{"formula": "C7H8N4S", "sg": "P2_1", "xc": "r2SCAN+rVV10", "hole mass (along b) [m_e]": 2.7, "hole mass (along a) [m_e]": 2.9}